First-principles data

Calculations on SiMe3(NHSiMe3) adsorbed on dried amorphous SiO2, with strained, exposed Si and 1.4 free OH per nm² (coverage 0.69 per nm², intact) with r²SCAN+rVV10 (remark: this method missed its lab check; one small patch, and a learned potential made the glass; the surface is metastable, as it has a lower form) yield a binding energy to the surface (negative if bound) of -1.74 eV.
Calculations on AlSb3Zr5 [P6_3/mcm] (geometry optimized at the r²SCAN level) with r²SCAN+SOC + Boltzmann transport with a constant mean free path (remark: the same calculation in r2SCAN missed its lab check) yield a 1/(e·abs(mean R_H)) at 295 K of 4.55 ×10²² cm⁻³ and a Hall mobility μ_H at 295 K per nanometer of mean free path of 0.386 cm2/V·s.
With LDA, we obtain for an anatase TiO2 supercell of 8 formula units with 2 Ti replaced by Al and 1 O vacancy (lowest arrangement found, (001) film at -2% biaxial strain, space group P1, the ideal anatase cell's axes a ≤ b, single domain at 0 K and fixed strain) (remark: the same calculation in r2SCAN+rVV10 missed its lab check; the anatase cell is partly reconstructed; functionals give different forms of the anatase cell) a mean static dielectric constant ε_0 of 22.5, an out-of-plane ε(0) of 20.2, a static relative permittivity along the a axis of 19.4, a static κ along the b axis of 27.7 and an ε_c(0) of 20.4.
Calculations on polar orthorhombic ZrO2 (space group 29) with cation-site Ga at 6.25% and compensating O vacancies on 1.56% of the O sublattice (Zr30Ga2O63 SQS (one configuration), (111) film, in-plane strain -1% biaxial, single domain, long axis labelled 1, polarization axis labelled 3 with its sense taken from the fluorite parent) with PBEsol (remark: not checked against measurements; the polar phase is strongly distorted; functionals disagree widely) yield a d33,eff of a clamped film along the film normal of -9.02 pm/V.
Calculations on MoCl(CO)⁻ formation through loss of neutral CO in DEA to gaseous MoCl(CO)2 with ωB97M-V//ωB97X-D3(BJ) (remark: not checked against measurements; a ground state's spin is unsure) yield a 0 K thermochemical threshold energy of -0.14 eV.
Calculations on tricarbonyl(1,3-cyclohexadiene)ruthenium adsorbed on a full inhibitor layer of butanal (bound by butanal → C4H8O*; 0.9 per nm²) on amorphous Si3N4 with 4.3 NH2 and 4.3 NH per nm² (1.16 nm² cell) with r²SCAN+rVV10 (remark: not checked against measurements; one patch of a glass that a learned potential made; the slab has a lower form) yield a molecular E_ads, negative for exothermic adsorption of -0.82 eV.
Calculations on an In atom (bonded to 5 O at 2.04 to 2.61 Å) in amorphous phase of In-Ga-Zn-O with 1:3:2 cation stoichiometry (undefected host, quenched structure no. 1) with r²SCAN with semicore states (remark: such values missed their lab check, which had only other elements; a learned potential made the glass) yield a ¹¹⁵In NMR quadrupolar coupling parameter C_Q of 286 MHz.
Calculations on Ag_{Al} in ordered In0.125Al0.875N [Cm] (ordered alloy, Wyckoff position 2a, coordinated by 4 N at an average distance of 1.91 Å) with r2SCAN yield a Bader charge of the Ag atom in charge state -2 of 0.32 e.
With ωB97X-D3(BJ), we obtain for gaseous Nb(NtBu)(OH)2⁺ (singlet, cation of: (tert-butylimido)dihydroxoniobium) a zero-point energy E_ZP of 4.210 eV.
With RPBE//rev-vdW-DF2, we obtain for cyclo[C(CH)CH(O)CHCCCH] adsorbed on Ru(10-11) (remark: the same calculation in rev-vdW-DF2 missed its lab check) an E_form (ref. CH4(g), H2O(g), H2(g)) of 9.70 eV.
With harmonic transition-state theory on optB88-vdW//rev-vdW-DF2, we obtain for IrCl3(a) + BH2(a) → IrCl2(a) + BH2Cl(a) on an Ir(111) surface (remark: the same calculation in rev-vdW-DF2 missed its lab check on barriers; a bond is so stretched that an adsorbate may be little more than its pieces; only an estimate, as no saddle converged; further bonds break past the saddle) a log10 of the reverse rate constant in s⁻¹ at 300 °C, per site at unit coverages of 6.7.
With ωB97M-V//r²SCAN+rVV10, we obtain for the reaction Hf* + 4 F* + 2 HCOOH(g) → Hf vacancy + HfF2(HCOO)2(g) + 2 HF(g) at a top Hf atom (originally bonded to already come out onto the surface, 6.3 Å from its site, and has 6 F) on surface-fluorinated monoclinic HfO2(-111) (F coverage: 18.3 atoms/nm²) (rebuilt surface geometry, in-plane cell area 1.31 nm²) (remark: r2SCAN+rVV10 missed its lab check on which materials etch; the surface has many rebuilt forms, and lower ones may exist; the surface is metastable, as it has a lower form) an energy of the overall reaction per atom removed of 3.17 eV.
Calculations on PdSe2Tl2 [Pbam] (at the r2SCAN equilibrium geometry, lattice constants ordered c < a < b) with PBEsol + Boltzmann transport with a constant mean free path (remark: not checked against measurements; without dispersion, so weakly bound layers or chains may lie too far apart; it has a gap, or nearly one, in some functional, so may be no metal) yield a relative resistivity change in a transverse magnetic field (orbital effect, averaged over three axes, B times mean free path of 100 T nm) of 2.4 %, a relative resistivity change in a transverse magnetic field (orbital effect, averaged over three axes, B times mean free path of 1000 T nm) of 120 %, an orbital contribution to the longitudinal magnetoresistance at Bλ = 100 T nm, averaged over x, y and z of 0.54 % and an orbital contribution to the longitudinal magnetoresistance at Bλ = 1000 T nm, averaged over x, y and z of 9.0 %.
Calculations on a free-standing (-111) film of 6 cation layers cut from monoclinic (P21/c) HfO2 (bare, doped with 2 In for Hf and 1 O vacancy per 44 Å² cell, dopants in the second cation layer) with r²SCAN+rVV10 (remark: not checked against measurements) yield a solution energy (taking up bixbyite In2O3 and giving off monoclinic HfO2) of 1.004 eV per In and an E_vac offset change vs. undoped film (dopant-side face − far face) of 0.08 eV.
With PBE0-D3(BJ)//ωB97X-D3(BJ), we obtain for dissociative ionization of gaseous In(OH)3 to In(OH)2⁺ + OH + 2e⁻ by electron impact (remark: not checked against measurements) a 0 K thermochemical threshold energy of 11.06 eV.
Calculations on rutile-structured TiO2 with Al-for-Ti and F-for-O substitutions (1 and 1, respectively, per 8-f.u. supercell) (pseudomorphic (110) film on SnO2, lowest-energy arrangement identified, space group P1, parent rutile axes, a ≤ b, single-domain constant-strain response at 0 K) with LDA (remark: the same calculation in r2SCAN+rVV10 missed its lab check; the cell is polar, so this may be a frozen ferroelectric's response; undoped rutile TiO2 comes out much too soft) yield a lowest principal static dielectric constant of 36.2, a principal static dielectric constant ε_2 (ε_1 ≤ ε_2 ≤ ε_3) of 40.5 and a static dielectric constant ε_s (largest principal component) of 76.9.
Calculations on H loss from CH3N* to give CH2N* and H* on Si-terminated C49-TiSi2(021) (a axis shortest, b axis longest) with RPBE//rev-vdW-DF2 (remark: not checked against measurements) yield a Δ_rE for separately adsorbed species of 0.41 eV.
With PBE0-D3(BJ)/SMD//B3LYP-D4 with no outer waters and a literature proton hydration energy, we obtain for the addition of H2O to aqueous [GeCl3(OH)] with loss of H⁺ to form [GeCl3(OH)2]⁻ (remark: the same calculation in ωB97M-V/SMD missed its lab check; the method's mean absolute error on like measurements is 4.1 log units) a negative base-10 logarithm of the acid dissociation constant at 25 °C of 1.3.
Calculations on an O atom (bonded to 3 In and 1 Zn; 3.58 Å from the defect) at interstitial H (charge -1; as a hydroxyl; nearest metals Zn at 2.5 Å, In at 2.6 Å, In at 2.8 Å, In at 2.9 Å and In at 2.9 Å) in indium zinc oxide (amorphous, 5 In per 1 Zn) with HSE06 on r²SCAN geometries (remark: such values missed their lab check; a learned potential made the glass; it may ionize in a larger cell; metals trap two of the electrons, and in HSE06 such forms are almost never as stable as charge +1; includes a lasting rearrangement of the glass) yield a ¹⁷O quadrupole coupling constant (C_Q) of -2.17 MHz.
Calculations on Si3Ge (space group P-4m2) in which In replaces 1.04% of the Si atoms (3.8×10²⁰ cm⁻³) (ordered alloy, periodic array of neutral dopants, site beside 2 Si and 2 Ge, at the undoped r2SCAN lattice, site symmetry mm2, no spin-orbit coupling) with TASK on r²SCAN geometries (remark: not checked against measurements; another form is close in energy, and other methods may prefer it) yield an energy of the lowest VBM-derived level in the doped crystal relative to the undoped VBM of -0.436 eV, a lowest-sublevel spectral weight of the split valence band edge E_v of 9 %, a dopant-induced energy shift of the second-lowest-lying state split from the valence-band edge of 0.110 eV, a second-lowest-sublevel spectral weight of the split valence band edge E_v of 44 %, a shift on doping of the third-lowest level into which the valence band edge splits of 0.157 eV and a spectral weight of the third-lowest level into which the valence band edge splits of 41 %.
With transition-state theory on rev-vdW-DF2//r²SCAN+rVV10, we obtain for the reaction [C2H3O2]* + Ru(EtCp)2 → EtCp* + [C2H3O2]Ru(EtCp)* (Ru(EtCp)2 = bis(ethylcyclopentadienyl)ruthenium) at a full inhibitor layer of acetic acid (bound by AcOH + OH* → C2H3O2* + H2O; 5.4 per nm²), less one molecule per cell, on a-Al2O3 with a surface OH coverage of 7.2 per nm² (1.11 nm² surface unit cell, gas-phase pressure of 10 Pa) (remark: not checked against measurements; from a constrained structure, not a true saddle; one patch of a glass that a learned potential made; the final products' energy is unknown; the reference layer relaxed to a lower form; the slab has a lower form; with estimated vibrations) a log10 of the net rate per site in s⁻¹ at 150 °C, ignoring competing reactions of -45.0, a log10 of the net rate per site in s⁻¹ at 250 °C, ignoring competing reactions of -36.9 and a log10 of the net rate per site in s⁻¹ at 350 °C, ignoring competing reactions of -31.4.
Calculations on a Ga atom (bonded to 5 O; 2.55 Å from the defect) at an O vacancy holding two H (charge +2; as one H on metal and a hydroxyl; the missing O was bonded to 3 Ga; nearest metals Ga at 1.8 Å, Ga at 2.4 Å, Ga at 2.8 Å, Ga at 2.9 Å and Ga at 3.1 Å) in amorphous In-Ga-Zn oxide (In:Ga:Zn = 1:4:1) with r2SCAN (remark: such values missed their lab check; a learned potential made the glass) yield a quadrupole interaction constant C_Q of the ⁷¹Ga nucleus of -5.3 MHz and an electric field gradient asymmetry parameter of 0.88.
Calculations on ZnEt2 adsorbed on bare Al(111) (coverage 0.91 per nm², intact) with r²SCAN+rVV10 (remark: at best metastable, as a reacted form is lower in r2SCAN+rVV10) yield an adsorption-induced work function change of -0.07 eV.
Calculations on Mo on Si's site in 4H-SiC [P63mc] (in its lowest form at each charge) with HSE06 (remark: not checked against measurements) yield a (+1/0) charge transition level above the VBM at -1.5% hydrostatic volume change of 1.222 eV, a (+1/0) charge transition level above the VBM at +1.5% hydrostatic volume change of 1.154 eV, a defect level E(+1/0) − E_v, (001) biaxial strain of -2% of 1.191 eV, a defect level E(+1/0) − E_v, (001) biaxial strain of +2% of 1.024 eV, a (+1/0) charge transition level above the VBM at -1% strain under uniaxial stress along [100], most favorable defect orientation of 1.151 eV and a (+1/0) charge transition level above the VBM at +1% strain under uniaxial stress along [100], most favorable defect orientation of 1.145 eV.
Calculations on interstitial C next to interstitial N in diamond cubic Si [Fd-3m] (charge 0, spin 1/2, about Cs symmetry, nucleus: Si with 4 Si at 2.32 to 2.36 Å, 3.42 Å from the atom with the most spin, mean of 2 alike) with DD-PBE0 on HSE06 geometries yield a spin-up minus spin-down electron count in the atom's Voronoi cell of 0.039 electrons.
With PBEsol on r²SCAN geometries, we obtain for Si on Hf's site (3.4 Å into the amorphous HfO2 from the electrode's outer plane; nearest its centre are Si at 0.0 Å, O at 1.6 Å and O at 1.7 Å) in a stack of a-HfO2/a-SiO2 between TiN(001) electrodes with 1.7 extra O atoms per nm² (remark: atoms' shifts narrowly missed their lab check; one small model of the interface; includes a wider rearrangement of the stack) an initial-state Hf 4f binding energy shift due to the defect, for a single atom 3.2 Å from the defect centre of -0.39 eV, an initial-state O 1s binding energy shift due to the defect, for a single atom 3.3 Å from the defect centre of -0.42 eV, an initial-state O 1s binding energy shift due to the defect, for a single atom 3.4 Å from the defect centre of 0.02 eV, a defect-induced ΔE_B(Hf 4f) (initial state, one atom 3.5 Å from the defect center, lower of 2 distinct values there) of -0.13 eV, an initial-state ΔBE(Hf 4f) due to the defect (single atom, higher ΔBE of 2 site types 3.5 Å from defect center) of -0.03 eV and an initial-state N 1s binding energy shift due to the defect, for a single atom 3.5 Å from the defect centre of -0.24 eV.
With r²SCAN+rVV10, we obtain for a slab model of the orthorhombic Pca21 ZrO2 (101) surface (free-standing, 8 cation layers) (bulk P ∥ c, 1×2 cell, 1 × [OH⁻(ads) on the +P face, H⁺(ads) on the −P face] per 74 Å² cell) (remark: not checked against measurements; sensitive to the arrangement of H; the k-mesh can miss a band edge) an EA (bulk band edge, positive polar face) of 1.71 eV and a χ (bulk CBM, P⁻ surface) of 2.54 eV.
With RPBE//rev-vdW-DF2, we obtain for CH3* → CH2* + H* on Al/Ni-terminated NiAl(110) a forward activation barrier from the adsorbed reactant of 0.96 eV.
With LAK on r²SCAN geometries, we obtain for a Ga atom (neighbours O at 1.83, 1.87 and 1.88 Å; H at 1.65 Å; nearest metal Zn at 2.83 Å; 1.65 Å from the defect) at an O vacancy holding one H (charge 0; as H on metal; the missing O was bonded to 1 Ga and 3 Zn; nearest metals Ga at 1.8 Å, Zn at 2.1 Å, Zn at 2.2 Å, Zn at 3.0 Å and Ga at 3.3 Å) in gallium zinc oxide (amorphous, 1 Ga per 2 Zn) (remark: a learned potential made the glass; this form is never the stable one in HSE06) an integrated s spin density within the atom's PAW sphere of 0.004 electrons, a p-electron spin moment of the atom within its PAW sphere of 0.006 electrons and a d-projected spin population within the atomic PAW sphere of 0.001 electrons.
Calculations on Ge_{i} in Ge-I (at the measured lattice, charge +1, spin 1/2, about Cs symmetry, nucleus: Ge with 6 Ge at 2.47 to 2.88 Å, part of the defect, 2.49 Å from the atom with the most spin) with r²SCAN on HSE06 geometries (remark: this charge is never the stable one; the isotropic part lacks core polarization) yield an isotropic ⁷³Ge hyperfine constant of 4.12 MHz and a uniaxial part (A∥ − A_iso)/2 of the Ge-73 hyperfine tensor of -4.79 MHz.
With PBEsol, we obtain for Si-doped polar orthorhombic HfO2 (Pca2₁) with Si on 6.25% of cation sites (ε = -2% (biaxial), (111) film, Hf30Si2O64 SQS supercell, uniform P reversal along the tetragonal-mediated path) (remark: the same calculation in r2SCAN+rVV10 missed its lab check; the tetragonal structure is distorted; real films switch at far lower fields) an intrinsic coercive field for forward switching, from the steepest slope of the energy path of 12.4 MV/cm and an E_c (intrinsic, max. path slope, backward) of 12.9 MV/cm.
Calculations on the gas-phase dissociative electron attachment e⁻ + SiMeBr2 → SiMeBr⁻ + Br with ωB97M-V//ωB97X-D3(BJ) (remark: not checked against measurements) yield a 0 K thermochemical threshold energy of 1.60 eV.